Relaxed structures from a DFT study of the etch step HBr(g) → Br (on 2 La) + H (on 1 OH) (HBr splitting its H-Br bond, starting over La and O) on hydroxylated hexagonal La2O3(0001), with 10.0 OH per nm²

They can include metastable forms, forms that only their symmetry keeps from distorting, and reference structures, such as a clean host or a free molecule. Many lattices were held, and may come from another functional. Learned potentials proposed many of the starting structures, and made any amorphous part.

A slab (1 Br, 13 H, 36 La and 60 O atoms), relaxed in r2SCAN+rVV10 with the first 45 atoms held:
110
Lattice="11.7859 0 0 -5.893 10.2069 0 0 0 27.5" pbc="T T F"
O 1.963 1.134 6
O 5.891 1.134 6
O 9.82 1.134 6
O -0.001 4.536 6
O 3.927 4.536 6
O 7.856 4.536 6
O -1.966 7.938 6
O 1.963 7.938 6
O 5.891 7.938 6
La -0.001 2.267 6.603
La 3.928 2.267 6.603
La 7.856 2.267 6.603
La -1.965 5.67 6.603
La 1.963 5.67 6.603
La 5.892 5.67 6.603
La -3.93 9.072 6.603
La -0.001 9.072 6.603
La 3.928 9.072 6.603
O 3.926 0 8.106
O 7.855 0 8.106
O 11.784 0 8.106
O 1.962 3.402 8.106
O 5.891 3.402 8.106
O 9.82 3.402 8.106
O -0.002 6.805 8.106
O 3.926 6.805 8.106
O 7.855 6.805 8.106
La 1.96 1.131 9.585
La 5.888 1.131 9.585
La 9.817 1.131 9.585
La -0.005 4.533 9.585
La 3.924 4.533 9.585
La 7.853 4.533 9.585
La -1.969 7.936 9.585
La 1.96 7.936 9.585
La 5.888 7.936 9.585
O -0.004 2.265 10.241
O 3.924 2.265 10.241
O 7.853 2.265 10.241
O -1.968 5.668 10.241
O 1.96 5.668 10.241
O 5.889 5.668 10.241
O -3.933 9.07 10.241
O -0.004 9.07 10.241
O 3.924 9.07 10.241
O 5.897 1.047 12.005
O 9.888 1.168 12.046
O 5.888 7.939 11.967
O 1.886 1.191 12.051
O 3.982 4.579 12.081
O 7.804 4.575 12.096
O -1.935 7.885 12.104
O 1.921 7.873 12.153
O -0.012 4.564 12.289
La -0.017 9.07 12.64
La 3.931 2.219 12.682
La 7.862 2.222 12.693
La 5.896 5.777 12.718
La -3.956 9.11 12.729
La 3.964 9.097 12.742
La -0.018 2.245 12.804
La 2.049 5.611 12.774
La -2.072 5.651 12.8
O 5.89 2.771 14.185
O 5.922 9.864 14.242
O -4.024 7.251 14.28
O 3.647 0.206 14.385
O 8.162 0.16 14.406
O 2.631 3.241 14.372
O 9.171 3.176 14.405
O 4.018 7.287 14.367
H 5.892 3.655 14.631
O -0.027 8.617 14.953
O 5.869 5.212 15.166
O -1.746 5.787 15.193
O 1.738 5.761 15.19
O -0.025 2.369 15.325
La 5.963 7.899 15.648
La 5.898 0.748 15.739
La 2.04 1.381 15.768
La 9.709 1.363 15.825
La 2.002 7.979 15.801
La 3.746 4.605 15.914
La 8.003 4.631 15.96
La -2.048 7.975 15.979
La -0.022 4.616 16.24
O 4.216 2.248 16.713
O 7.508 2.332 16.671
O -4.17 9.456 16.847
O 4.174 9.238 17.011
O 7.889 6.734 17.244
O 0.015 6.89 17.265
O -1.884 3.52 17.414
O 1.872 3.565 17.379
O 1.623 9.789 17.394
O 3.927 6.786 17.524
O -1.171 9.672 17.513
H 7.438 2.274 17.632
H 4.489 2.497 17.61
H 4.096 7.795 17.577
H 3.402 9.508 17.558
H -4.126 9.028 17.709
H 0.903 9.665 18.029
H -1.789 10.201 18.026
H 7.573 6.47 18.118
H -0.022 7.322 18.124
H 4.406 6.317 18.241
H 2.191 3.428 18.277
H 9.654 3.441 18.341
Br 5.74 4.473 18.66

A slab (1 Br, 13 H, 36 La and 60 O atoms), relaxed in r2SCAN+rVV10 with the first 45 atoms held:
110
Lattice="11.7859 0 0 -5.893 10.2069 0 0 0 27.5" pbc="T T F"
O 1.963 1.134 6
O 5.891 1.134 6
O 9.82 1.134 6
O -0.001 4.536 6
O 3.927 4.536 6
O 7.856 4.536 6
O -1.966 7.938 6
O 1.963 7.938 6
O 5.891 7.938 6
La -0.001 2.267 6.603
La 3.928 2.267 6.603
La 7.856 2.267 6.603
La -1.965 5.67 6.603
La 1.963 5.67 6.603
La 5.892 5.67 6.603
La -3.93 9.072 6.603
La -0.001 9.072 6.603
La 3.928 9.072 6.603
O 3.926 0 8.106
O 7.855 0 8.106
O 11.784 0 8.106
O 1.962 3.402 8.106
O 5.891 3.402 8.106
O 9.82 3.402 8.106
O -0.002 6.805 8.106
O 3.926 6.805 8.106
O 7.855 6.805 8.106
La 1.96 1.131 9.585
La 5.888 1.131 9.585
La 9.817 1.131 9.585
La -0.005 4.533 9.585
La 3.924 4.533 9.585
La 7.853 4.533 9.585
La -1.969 7.936 9.585
La 1.96 7.936 9.585
La 5.888 7.936 9.585
O -0.004 2.265 10.241
O 3.924 2.265 10.241
O 7.853 2.265 10.241
O -1.968 5.668 10.241
O 1.96 5.668 10.241
O 5.889 5.668 10.241
O -3.933 9.07 10.241
O -0.004 9.07 10.241
O 3.924 9.07 10.241
O 1.939 1.143 11.946
O 5.891 1.074 12.009
O 9.855 1.149 11.975
O 5.882 7.963 11.983
O -1.927 7.903 12.092
O 1.93 7.924 12.132
O 7.817 4.539 12.213
O -0.017 4.576 12.152
O 3.946 4.553 12.193
La 0.01 2.213 12.736
La 3.88 2.198 12.677
La 7.895 2.182 12.707
La -2.018 5.672 12.713
La 1.988 5.654 12.719
La -3.965 9.092 12.733
La -0.019 9.1 12.675
La 5.882 5.799 12.762
La 3.973 9.121 12.755
O 0.183 0.131 14.12
O 5.859 2.759 14.199
O 3.683 0.146 14.291
O 2.071 3.04 14.296
O -4.089 7.111 14.271
O 4.063 7.244 14.295
O 8.147 0.181 14.375
O 9.573 2.996 14.421
H 5.856 3.624 14.694
O 0.005 8.637 15.005
O -1.64 5.789 15.076
O 1.655 5.792 15.08
O 5.83 5.138 15.249
La 1.945 1.093 15.687
La 8.111 4.629 15.686
La 5.809 0.755 15.773
La 3.594 4.541 15.766
La 5.898 7.535 15.883
La 2.089 7.956 15.854
La 9.504 1.279 16.016
La -1.997 7.908 15.996
La -0.006 4.589 16.238
O 4.04 2.29 16.599
O -0.054 2.08 16.651
O 7.353 2.487 16.655
O -4.14 9.092 16.663
O 4.353 9.274 16.654
O 7.866 6.398 17.245
O 3.863 6.548 17.183
O -0.026 6.828 17.272
O 1.724 9.945 17.302
O -2.101 3.847 17.414
H 3.796 2.139 17.529
O 2.013 4.213 17.541
O -1.277 9.736 17.456
H 0.177 1.952 17.589
H 7.424 2.455 17.617
H 4.07 9.115 17.564
H -4.14 9.355 17.6
H 3.568 6.225 18.042
H 1.126 9.85 18.054
H -1.883 10.128 18.102
H 2.058 3.51 18.207
H 7.928 6.457 18.202
H 0.017 7.042 18.209
H -2.247 3.969 18.356
Br 2.037 1.145 19.025

A slab (1 Br, 13 H, 36 La and 60 O atoms), relaxed in r2SCAN+rVV10 with the first 45 atoms held:
110
Lattice="11.7859 0 0 -5.893 10.2069 0 0 0 27.5" pbc="T T F"
O 1.963 1.134 6
O 5.891 1.134 6
O 9.82 1.134 6
O -0.001 4.536 6
O 3.927 4.536 6
O 7.856 4.536 6
O -1.966 7.938 6
O 1.963 7.938 6
O 5.891 7.938 6
La -0.001 2.267 6.603
La 3.928 2.267 6.603
La 7.856 2.267 6.603
La -1.965 5.67 6.603
La 1.963 5.67 6.603
La 5.892 5.67 6.603
La -3.93 9.072 6.603
La -0.001 9.072 6.603
La 3.928 9.072 6.603
O 3.926 0 8.106
O 7.855 0 8.106
O 11.784 0 8.106
O 1.962 3.402 8.106
O 5.891 3.402 8.106
O 9.82 3.402 8.106
O -0.002 6.805 8.106
O 3.926 6.805 8.106
O 7.855 6.805 8.106
La 1.96 1.131 9.585
La 5.888 1.131 9.585
La 9.817 1.131 9.585
La -0.005 4.533 9.585
La 3.924 4.533 9.585
La 7.853 4.533 9.585
La -1.969 7.936 9.585
La 1.96 7.936 9.585
La 5.888 7.936 9.585
O -0.004 2.265 10.241
O 3.924 2.265 10.241
O 7.853 2.265 10.241
O -1.968 5.668 10.241
O 1.96 5.668 10.241
O 5.889 5.668 10.241
O -3.933 9.07 10.241
O -0.004 9.07 10.241
O 3.924 9.07 10.241
O 5.889 7.937 11.934
O 1.896 1.138 12.039
O 9.881 1.152 12.045
O 3.942 4.559 12.037
O 7.805 4.569 12.015
O 5.876 1.091 12.093
O -1.923 7.889 12.118
O -0.007 4.535 12.235
O 1.954 7.92 12.158
La 3.875 2.246 12.691
La 7.877 2.256 12.685
La -2.05 5.62 12.716
La 2.034 5.625 12.737
La 5.878 5.747 12.682
La -3.961 9.065 12.738
La -0.005 9.078 12.665
La 4.008 9.088 12.744
La -0.003 2.232 12.826
O 5.74 3.425 14.164
O 6.038 9.794 14.182
O 2.356 3.22 14.253
O 9.24 3.328 14.299
O 7.583 6.895 14.294
O 4.209 7.042 14.277
O 3.655 0.188 14.378
O 8.097 0.358 14.373
O 0.06 8.686 15.006
H 6.094 3.352 15.07
O 1.726 5.843 15.099
O -1.563 5.953 15.054
O -0.141 2.267 15.38
La 5.861 0.764 15.671
La 1.945 1.324 15.745
La 3.663 4.638 15.834
La 8.179 4.889 15.763
La 5.886 7.909 15.763
La 9.497 1.487 15.949
La 2.069 7.988 15.968
La 0.022 4.578 16.073
La -1.902 8.023 16.069
O 5.916 5.468 16.328
O 7.22 2.694 16.45
O 4.142 2.249 16.509
O 4.34 9.5 16.72
O -4.077 9.349 16.832
H 6.865 2.849 17.341
O 1.849 3.565 17.28
O -1.962 3.679 17.306
H 5.819 5.292 17.287
O 3.587 6.717 17.293
O 0.102 6.883 17.256
O 1.716 10.091 17.254
H 4.309 2.51 17.436
O -3.388 6.653 17.469
O -1.067 9.784 17.526
H 3.94 9.338 17.584
H -4.011 8.974 17.718
H 1.101 10.043 17.998
H 4.242 0.102 18.08
H 2.286 3.56 18.142
H 9.6 3.782 18.236
H 3.817 6.37 18.165
H 0.1 7.064 18.202
H -3.521 6.437 18.397
Br 4.917 4.058 19.021
